At the B2GP-PLYP-D3(BJ)//ωB97X-D3(BJ) level, the gas-phase ion-pair formation e⁻ + MoCl5(SMe) → MoCl5⁻ + SMe⁺ (rearranged) + e⁻ (remark: not checked against measurements) shows a thermochemical onset at 0 K of 4.76 eV. According to r2SCAN+rVV10, wurtzite-type ZnO containing Ge at 2.08% of cation sites and charge-balancing cation vacancies at 2.08% of cation sites (stress-free, one quasi-random Zn46GeO48 cell, single domain) has a clamped-ion term e33^(0) of -0.66 C m⁻², an e33 − e33^(0), with e33^(0) the clamped-ion term of 1.98 C m⁻² and a frozen-ion elastic constant C33 of 310 GPa. According to r2SCAN, an O vacancy next to Ba incorporated on the Hf sublattice (VO–BaHf) in monoclinic hafnium dioxide [P21/c, #14] (on the O site with 3 Hf neighbours at a mean 2.08 Å, net spin 0 μB at charge +2 and 1 μB at charge +1) (remark: one charge is never the lowest (negative U); one vibration describes it poorly; from an extrapolated curve; such barriers missed their lab check, and real ones can be far lower) has a classical electron capture barrier at charge +2 from the configuration coordinate diagram of 0.00 eV and an activation barrier for capture of an electron at charge +2, Marcus model of 0.02 eV. At the HSE06 on r2SCAN geometries level, indium(III) nitride (InN) [P63mc, #186] (wurtzite structure, in shear on (10-10) along [-12-10], other stresses relaxed) (remark: the same calculation in r2SCAN missed its lab check) shows an ideal shear strength τ_max (estimated at the strain where the r2SCAN stress peaks) of 9.97 GPa. According to HSE06, Si incorporated on the Al sublattice next to S incorporated on the N sublattice (SiAl–SN) in wurtzite aluminum nitride (in its lowest form at each charge) (remark: not checked against measurements) has a lowest principal value of the elastic dipole tensor for q = +1, EF = E_VBM (positive = expansive) of 8.9 eV, an elastic dipole tensor, middle principal component, q = +1, EF at VBM, positive if the defect expands the lattice of 11.1 eV and a largest eigenvalue of the defect force-dipole tensor at charge +1, with the Fermi level at the valence band edge (positive when the defect expands the lattice) of 21.8 eV. At the DD-r2SCAN level, N incorporated on the O sublattice (NO) in HZO (HfZrO4) [Pc, #7] (on the O site with 2 Hf + 2 Zr neighbours at a mean 2.19 Å, net spin 1 μB at charge 0 and 0 μB at charge -1, in a metastable form at charge 0) (remark: one charge is never the lowest (negative U); such values missed their lab check) shows an emission bandwidth at 0 K for electron capture by a center of charge 0 of 0.55 eV. According to r2SCAN+rVV10, the band of the Si-O stretch of OH bonded to Si (one mode per cell) at the reacting site after the step O-H* + (O)2Hf(NEtMe)2* → (O)3Hf(NEtMe)* + HNEtMe (earlier: Hf(NEtMe)4 binds at O-H and loses NEtMe as HNEtMe, then the grafted group loses NEtMe as HNEtMe to another O-H) on a-SiO2 surface at a coverage of 4.1 OH/nm² (1.5 nm² cell) (remark: one small patch, and a learned potential made the glass; the product may have lower forms) has an avg. bond length (stretching bonds) of 1.598 Å, a Cartesian force constant of the bonded pair projected onto the bond axis of 31.2 eV/Å² and a portion of the band attributable to the stated motion of 70 %. According to DD-PBE0 on HSE06 geometries, Mn on Si's site in zinc-blende SiGe [F-43m] (an ordered alloy, charge -1, spin 2, about Cs symmetry, nucleus: Si with 4 Ge at 2.39 to 2.41 Å, 3.94 Å from the atom with the most spin, mean of 2 alike) (remark: may be spin-contaminated; the isotropic part lacks core polarization) has a ²⁹Si a_iso of -4.58 MHz and a b(²⁹Si) (A∥ = a + 2b) of 0.19 MHz. According to r2SCAN, Hf on Al's site next to a vacancy of O in alpha-Al2O3 [R-3c] (charge +1) (remark: such values missed their lab check) has an initial-state O 1s core-level shift ΔEB with respect to the perfect crystal for the atom at 2.2 Å from the defect centre of 0.80 eV, an initial-state O 1s core-level shift ΔEB with respect to the perfect crystal for the atom at 2.3 Å from the defect centre of 0.71 eV, an O 1s binding-energy shift from the defect-free crystal in the initial-state approximation (average of 2 atoms 2.4 Å from the defect center) of 0.84 eV, an initial-state O 1s core-level shift ΔEB with respect to the perfect crystal for the atom at 2.7 Å from the defect centre of 0.69 eV, an O 1s binding-energy shift from the defect-free crystal in the initial-state approximation (average of 2 atoms 2.8 Å from the defect center) of 0.57 eV and an initial-state O 1s core-level shift ΔEB with respect to the perfect crystal for the atom at 2.9 Å from the defect centre of 0.51 eV. According to HISS, H-decorated N_Si near the (001) Si–Si2N2O interface (3.9 Å into the Si from interface 1) (remark: one site in one model; includes a wider rearrangement of the stack; an unsure charge correction; the same calculation in HSE06 missed its lab check) has an Et − Ev (+1/0), Si of 1.28 eV. At the HISS level, a near-interface V_Ga for SiO2 on polar-face Al0.25Ga0.75N (1.2 Å into the Al0.25Ga0.75N from interface 2, the N face, (000-1), of Al0.25Ga0.75N against SiO2, at a site bonded to 4 N) (remark: one site in one model; shallow levels aren't counted; the defect moves or rebonds away from this site; includes a wider rearrangement of the stack) shows a preferred charge state in the p-type limit (Fermi level at the Al0.25Ga0.75N VBM) of 4 e and a stable defect charge state at EF = EC of Al0.25Ga0.75N of -3 e. At the r2SCAN level, an O atom (bonded to 4 In; 3.09 Å from the defect) at an O vacancy holding two H (charge +2; as one H on metal and a hydroxyl; the missing O was bonded to 4 In; nearest metals In at 2.1 Å, In at 2.3 Å, In at 2.3 Å, In at 2.7 Å and Zn at 3.7 Å) in a-InZnO (In:Zn = 2:1) (remark: not checked against measurements; a learned potential made the glass; without the cell's charged background, about 0.2 eV higher per unit of positive charge; with the core hole its sign may differ) shows an initial-state chemical shift of the O 1s binding energy from its mean in the defect-free film of 0.44 eV and a change in the atom's initial-state O 1s binding energy on introducing the defect of 0.03 eV. According to HSE06-D3//r2SCAN+rVV10, SiHMe3 adsorbed on hydroxylated wurtzite ZnO(0001), with 5.6 bridging OH per nm² (coverage 0.92 per nm², intact) (remark: not checked against measurements; the slab has an unscreened polarization field; at best metastable, as a reacted form is lower in r2SCAN+rVV10) has an energy of adsorption, negative when adsorption is favorable of -0.61 eV. According to r2SCAN on HSE06 geometries, Mg incorporated on the Si sublattice next to As incorporated on the Si sublattice (MgSi–AsSi) in 4H-silicon carbide [P63mc, #186] (4H polytype, charge +1, spin 1, on the hexagonal site of Si and the quasi-cubic site of Si, about Cs symmetry, nucleus: C with 3 Si at 1.85 to 1.86 Å and 1 Mg at 2.13 Å, with the most spin) has a spin density integrated over the atom's Voronoi cell of 0.464 electrons. At the LAK on r2SCAN geometries level, an O atom (bonded to 3 In and 1 Zn at 1.95 to 2.28 Å) in amorphous phase of In-Ga-Zn-O with 3:1:1 cation stoichiometry (defect-free, quenched sample 6) (remark: such values missed their lab check; a learned potential made the glass) shows a ¹⁷O quadrupolar coupling constant C_Q of 2.24 MHz. At the r2SCAN with semicore states level, a-InGaO (In:Ga = 1:2) (defect-free) (remark: such values missed their lab check, which had only other elements; a learned potential made the glass) shows an ensemble average of the mean ¹¹⁵In C_Q magnitude over 8 quenched structures of 238 MHz, a site-averaged absolute QCC (C_Q) of In-115, minimum among 8 quenched structures of 224 MHz, a maximum over 8 quenched structures of the average absolute quadrupolar coupling C_Q for ¹¹⁵In of 259 MHz and a 1σ inter-sample scatter of the mean ¹¹⁵In NQCC magnitude, C_Q, over 8 quenched models of 12 MHz. According to RPBE on rescaled r2SCAN geometries, an added fluorine atom in amorphous Ir45Ta55 (in one cell, at the highest saddle of the easiest endless path, with nearby atoms Ta 2.06, Ta 2.07, Ta 2.10, Ta 2.43 Å away, without zero-point energy) (remark: not checked against measurements; the search's rougher settings may have chosen the wrong site or path; an unconverged hop may be higher; for H in metallic glasses such barriers are mostly above the measured ones; a learned potential made the glass) has an activation energy for permeation per atom relative to F2 gas of -0.26 eV. According to r2SCAN molecular dynamics, the recoil ejection of H from the surface of clean Si(100)-p(2×2) (buckled dimers) + 6.8 HF/nm² (kick along the outward normal to the H atom, which has 1 H-Si bond to the surface and lies 1.88 Å below the highest atom, 1.18 nm² cell at 0 K, one trajectory after a recoil of 3.729 eV) has a spin moment inside the atomic spheres of the hydrogen at 2.13 fs of 0.00 Bohr magnetons, a spin moment inside the atomic spheres of the hydrogen at 4.97 fs of 0.00 Bohr magnetons, a spin moment inside the atomic spheres of the hydrogen at 9.29 fs of 0.33 Bohr magnetons, a spin moment inside the atomic spheres of the hydrogen at 15.43 fs of 0.37 Bohr magnetons, a spin moment inside the atomic spheres of the hydrogen at 23.41 fs of 0.38 Bohr magnetons and a spin moment inside the atomic spheres of the hydrogen at 33.91 fs of 0.38 Bohr magnetons. At the rev-vdW-DF2 level, OH on As's site in free-standing monolayer arsenene (buckled honeycomb) shows a charge state with the lowest formation energy at midgap EF of 0.00 e. At the r2SCAN level, a Ga atom (with a share of the trapped electrons; neighbours O at 1.88, 1.89 and 1.95 Å; nearest metal Ga at 2.62 Å; 1.5 Å from the defect) at an O vacancy (charge 0; the missing O was bonded to 2 Ga and 1 Zn; nearest metals Ga at 1.5 Å, Ga at 1.5 Å, Zn at 2.3 Å, Ga at 2.9 Å and Ga at 3.3 Å) in a-GaZnO (Ga:Zn = 2:1) (remark: such values missed their lab check; a learned potential made the glass) shows a NQCC C_Q for Ga-71 of 17.6 MHz and an EFG asymmetry parameter η of 0.74. At the r2SCAN+rVV10 level, the etch step (*Ge)(*GeH)2Ge(NH2) + HCl(g) → (*Ge)(*GeH)GeCl(NH2) + *GeH2 (HCl breaking the Ge-Ge chain bond) on Ge(110), with one H on each top Ge atom (1.36 nm² cell) shows a zero-point energy difference, transition state minus isolated reactants of 0.00 eV and a ZPE(product) − ZPE(separated reactants) of 0.06 eV. According to PBEsol ΔSCF on r2SCAN+rVV10 geometries, an F atom (bonded to Ga of the surface; F-surface Ga 1.74 Å) of reacted NF3 (split into N2 (with N from the slab, on Ga) and 3 × F (on Ga)) on pristine GaN (10-10) facet (coverage 1.01 per nm²) (remark: not checked against measurements; other products may be lower) has a F 1s BE shift (reference: F attached to N in NF3 vapor) of -5.68 eV. According to PBE0-D3(BJ)//ωB97X-D3(BJ), the gas-phase dissociative electron attachment e⁻ + BMe2(OPh) → BMe(OPh) + CH3⁻ (remark: not checked against measurements) has a thermochemical onset at 0 K of 4.39 eV. At the r2SCAN+rVV10 with HSE06 band edges level, Rh incorporated on the Ga sublattice (RhGa) in gallium aluminum antimonide GaAlSb2 [P-4m2, #115] (an ordered alloy) (remark: a lower state may be missing; such peaks were too low in GaN) shows an emission peak energy for radiative hole capture in charge state -1 of 0.60 eV.